## thermal ALD of W on W(110) using WOCl4 and (CH3)2NNH2, doses: 10 Pa for 2 s then 100 Pa for 10 s, with 5 s purges
a mean-field microkinetic model on rev-vdW-DF2 (worse than guessing on published processes) results
remark: this model missed its lab check; no growth of W; that may be false, as this functional puts deposition too far uphill
net W loading per cycle at T = 300 °C: 0.00 atoms/nm²
net W loading per cycle at T = 400 °C: 0.00 atoms/nm²